Simulation summary

Crystal, Space group, Case, Functional, Remark, Result
Au, Fm-3m, Cr on Au's site, DFT-PBEsol, this method missed its lab check, "elastic dipole P, with P_ij = P δ_ij (positive for expansion of the host) -2.4 eV"
crystalline silicon (Fd-3m) with 9.2×10²⁰ cm⁻³ of nitrogen impurities occupying 1.85% of the lattice sites, -, "periodic impurity array (q = 0), undoped r2SCAN latt. params., site sym. 3m, w/o SOC", TASK on r2SCAN geometries, "not checked against measurements; another form is close in energy, and other methods may prefer it", "calculated mean energy of the minority-spin in-gap impurity band above the valence band maximum 0.99 eV; calculated bottom of the in-gap minority-spin impurity band, measured from the valence band maximum 0.34 eV; calculated energy above E_v of the top of the minority-spin impurity band in the band gap 1.29 eV; degree of filling of the minority-spin dopant band in the forbidden gap 0.0 %; dopant (N) contribution to the spin-minority defect band in the gap 13 %; percentage of the dopant-induced minority-spin band in the gap residing on the atoms next to nitrogen 35 %"
α-Al₂O₃, R3̄c, "C_Al-V_O pair, charge +1, C1 symmetry, atom: the defect's C, with 2 O as neighbours", DFT-r2SCAN, -, "ω_E (stiffest axis, all other atoms clamped) 944 1/cm; ν̃_E (intermediate-stiffness axis, all other atoms fixed) 888 1/cm; single-atom vibrational frequency in the softest direction with all other atoms frozen 496 1/cm"
"methylated a-SiO₂ slab modeling SiOCH, bearing 2.8 Si-CH₃ groups and 1.4 OH groups per nm²", -, "tetraisopropoxohafnium adsorbed, 10 Pa gas pressure, 1.45 nm² cell", transition-state theory on optB88-vdW//r2SCAN+rVV10, not checked against measurements; one patch of a glass that a learned potential made; the slab may have a lower form, "log10(θ) at adsorption-desorption equilibrium for the intact molecule, 250 °C, reactions ignored -3.1"
amorphous form of InGaZnO₄, -, "O atom (bonded to 1 In, 1 Ga and 1 Zn; 3.12 Å from the defect) at an O vacancy (charge +2; the missing O was bonded to 3 In and 1 Ga; nearest metals In at 2.1 Å, Ga at 2.3 Å, In at 2.5 Å, In at 3.0 Å and Ga at 3.3 Å)", LAK on r2SCAN geometries, such values missed their lab check; a learned potential made the glass; includes a lasting rearrangement of the glass, oxygen-17 quadrupolar coupling C_Q 4.95 MHz
crystalline silicon (Fd-3m) with 3.9×10²⁰ cm⁻³ of boron impurities occupying 0.781% of the lattice sites, -, "neutral dopants arranged periodically, fixed undoped r2SCAN cell, without spin-orbit interaction", LAK on r2SCAN geometries, not checked against measurements, "root-mean-square matrix element for hole scattering by dopants, multiplied by the cell volume, at wavevector transfer 0.50 Å⁻¹ and 0.23 eV from the band edge 18 eV Å³"
B-Ta₂O₅, -, "H_O, site 8f (2 × Ta, mean bond length 1.92 Å)", DFT-HSE06, a further charge may be stable; this method missed its lab check, max. stable charge state q 1 e; lowest stable charge state 0.00 e
the reaction Ir(CH2CHCH2)(CH2CHCH)* → Ir(CH2CHCH2)* + CH2CHCH* on Al/Ir-terminated IrAl(110), -, -, r2SCAN+rVV10//rev-vdW-DF2, the same calculation in rev-vdW-DF2 missed its lab check, activation energy (E_a) relative to the adsorbed reactant state 1.39 eV
the reaction Al(N(CH3)2)Cl2* → Al(N(CH3)2)Cl* + Cl* on Al/Sc-terminated Al3Sc(111), -, -, rev-vdW-DF2, this method missed its lab check, "activation energy (E_a) relative to the adsorbed reactant state 0.30 eV; E_a,app (from the gas-phase reactant) -1.74 eV"
tetragonal (P42/nmc) Hf0.5Zr0.5O2 with Si on 9.38% of the cation sites, -, "stress-free, one quasi-random Zr15Hf14Si3O64 cell", DFT-r2SCAN, "the same calculation in r2SCAN+rVV10 missed its lab check; the tetragonal cell is distorted, and is tetragonal only on average; the cell is held, and may deform if free", one third of the trace of the static dielectric tensor at fixed strain 40.0; smallest principal component of the clamped static dielectric tensor 18.6; intermediate principal value of the clamped static dielectric tensor 40.4; highest principal static relative permittivity at constant strain 61.2
bare Co(0001), -, "reaction [C2H3O2]* + MoCl5 → Cl* + [C2H3O2]MoCl4* at a full inhibitor layer of acetic acid (bound by AcOH → C2H3O2* + ½ H2; 6.8 per nm²), 1.47 nm² cell, gas at 10 Pa", transition-state theory on r2SCAN+rVV10, "not checked against measurements; a chelated product may be lower; a product has no bond to the surface, and might desorb; an unconfirmed saddle; each molecule is taken to wait as the bound ion; with estimated vibrations", log10 of the backward rate constant (s⁻¹) at 400 °C -1.2
4H-SiC, -, "Oᵢ, 4H polytype, charge 0, Cs symmetry, local vibrational mode: the only one, an asymmetric C-O-Si stretch", DFT-r2SCAN, -, KE(defect O)/KE(mode) 0.61; kinetic energy distribution (KED) fraction for one carbon atom 1.41 Å from the defect's oxygen 0.31; kinetic energy distribution (KED) fraction for one silicon atom 1.59 Å from the defect's oxygen 0.05; polar angle θ of the displacement relative to c (defect O) 7 °
Ruddlesden-Popper Sr₂TiO₄ with 2 Sr replaced by K and 2 Ti replaced by Ta per 4 formula units, -, "lowest arrangement found, stress-free, space group P4mm, the ideal Ruddlesden-Popper cell's axes a ≤ b, single domain at 0 K and fixed strain", r2SCAN+rVV10 with PBEsol's Born charges and ε∞, "this method missed its lab check; functionals disagree on whether it's polar; the cell is polar, so this may be a frozen ferroelectric's response", min. principal dielectric constant (static) 13.7; intermediate principal static dielectric constant 144; largest eigenvalue of the static dielectric tensor 144
Ti-doped polar orthorhombic ZrO₂ (Pca2₁) with Ti on 6.25% of cation sites, -, "film orientation (001), -2% biaxial strain, Zr₃₀Ti₂O₆₄ simulation cell, one quasi-random structure", DFT-PBEsol, not checked against measurements, "one third of the trace of the static dielectric tensor at fixed strain 26.3; through-thickness static dielectric constant at fixed strain 28.2; mean optical dielectric constant 5.67; low-frequency dielectric constant along [100], the long axis, at constant strain 22.7; constant-strain static dielectric constant, b-axis component 28.1; static dielectric constant along the polar c axis at fixed strain 28.2"
Al-doped tetragonal (P42/nmc) Hf₀.₅Zr₀.₅O₂ with Al on 6.25% of cation sites and compensating vacancies on 1.56% of O sites, -, "in-plane lattice fixed to the polar phase's (001) plane at -1% biaxial strain, most stable orientation of this phase, one Hf₁₅Zr₁₅Al₂O₆₃ special quasirandom structure", DFT (LDA), the same calculation in r2SCAN+rVV10 missed its lab check, energy above the polar Pca2_1 film 5.3 meV per formula unit
WSi₂, -, "step running along the [11̄1] direction on the (110) facet, C11b structure, unreconstructed, one layer high, from the vicinal (3 2 -1) surface with terraces 9.8 Å wide, third lowest-energy edge termination in PBEsol at midway chemical potentials, whose least coordinated atom is W with 5 neighbours, with 1 fewer Si atom per period than the crystal and its terraces would have, mean over the W atoms with 8 neighbours within 3.13 Å", DFT-PBEsol, -, outward displacement from the bulk position normal to the vicinal surface -0.09 Å; average relative bond-length change Δd/d_bulk -0.8 %; occupied d-band center relative to the Fermi level -2.35 eV
two-atom system of uncharged He and Ca in free space, -, lowest-energy electronic state found, scalar-relativistic r2SCAN, -, energy gap between the two lowest electronic configurations found at 0.05 Å 0.05 eV; energy gap between the two lowest electronic configurations found at 0.07 Å 0.16 eV; energy gap between the two lowest electronic configurations found at 0.1 Å 0.04 eV; energy gap between the two lowest electronic configurations found at 0.125 Å 0.38 eV; energy gap between the two lowest electronic configurations found at 0.15 Å 0.21 eV; energy gap between the two lowest electronic configurations found at 0.2 Å 0.59 eV
transformation of HF plus GeH(OH)(GeH₃)₂ into GeH₄ plus GeHF(OH)(GeH₃) under aqueous conditions, -, "1 M undissociated species in pure water, implicit solvent only", ωB97M-V/C-PCM//B3LYP-D4, checked against only a few measurements, ΔG_rxn at 25 °C -47.0 kJ/mol
"GaN(101̄0) with NH₂ on every surface Ga and H on every surface N, one per atom", -, "reaction N-H* + MoO2Cl2 → N-MoO2Cl* + HCl (first ligand exchange), 0.99 nm² supercell", RPBE//r2SCAN+rVV10, not checked against measurements, "adsorption energy before reaction (negative if bound) -0.21 eV; E(separated products) − E(separated reactants) 0.62 eV; reaction energy from separated reactants to separated products, best site found 0.42 eV; pre-desorption reaction energy, from separated reactants to adsorbed products -0.31 eV; energy required to desorb the gaseous product 0.93 eV"
Si–O bond cleavage in Si(OH)₃-OAl(OH)₂(H₂O) (aluminum silicate cluster model) by H₃PO₄ in aqueous solution, -, "plus 3 explicit H2O, etchant conc. 1 M, proceeding associatively", r2SCAN-D4/SMD//B3LYP-D4, "this method missed its lab check; the metal has fewer neighbors than in many solids, so may react far more easily than its film; the metal may hold too few waters; forms with a further bridge, which can be much lower, were left out", "overall free-energy barrier ΔG‡ (25 °C, largest climb from the reactants or any earlier minimum) 55.5 kJ/mol; log10 of the Eyring rate constant per bond (s⁻¹) at 25 °C and 1 M etchant 3.1"
two-atom system of uncharged Sc and Re in free space, -, "lowest state found, referenced to the free atoms", scalar-relativistic MP2, "not checked against measurements; lacks spin-orbit coupling, which matters here; less sure, as one determinant describes the pair poorly; far from CCSD(T), as second order isn't enough", potential energy of interaction with the atoms 1.8 Å apart -1.607 eV
amorphous indium gallium zinc oxide with an atomic ratio of In:Ga:Zn = 3:1:1, -, "O atom (bonded to 4 In; 2.66 Å from the defect) at an O vacancy holding one H (charge -1; as H on metal; the missing O was bonded to 3 In; nearest metals In at 1.8 Å, In at 2.0 Å, In at 2.5 Å, Zn at 2.6 Å and In at 3.6 Å)", LAK on r2SCAN geometries, "such values missed their lab check; a learned potential made the glass; metals trap two of the electrons, and in HSE06 such forms are almost never as stable as charge +1", oxygen-17 quadrupolar coupling C_Q -1.97 MHz
amorphous In-Ga-O with In:Ga = 3:1, -, "Ga atom (neighbours O at 1.82, 1.83 and 1.83 Å; H at 1.54 Å; nearest metal Ga at 2.87 Å; 1.54 Å from the defect) at an O vacancy holding two H (charge 0; as two H on metals; the missing O was bonded to 1 In and 2 Ga; nearest metals Ga at 1.9 Å, Ga at 2.0 Å, In at 2.3 Å, In at 3.2 Å and Ga at 3.2 Å)", r2SCAN ΔSCF, not checked against measurements; a learned potential made the glass, core-electron binding energy shift ΔCEBE of Ga 2p from the Ga mean in the defect-free film 0.17 eV
bare W(110), -, "reaction [C2H6N]* + HfCp(OMe)3 → OMe* + [C2H6N]Hf(C5H5)(OMe)2 (HfCp(OMe)3 = (cyclopentadienyl)trimethoxohafnium) at a full inhibitor layer of bis(dimethylamino)dimethylsilane (bound by SiMe2(NMe2)2 → SiC4H12N* + C2H6N*; 1.3 per nm²), 1.48 nm² cell", rev-vdW-DF2//r2SCAN+rVV10, "not checked against measurements; a structure isn't fully relaxed; from a constrained structure, not a true saddle", energy of the transition state with respect to the separated reactants 1.31 eV; activation energy from the adsorbed state 1.84 eV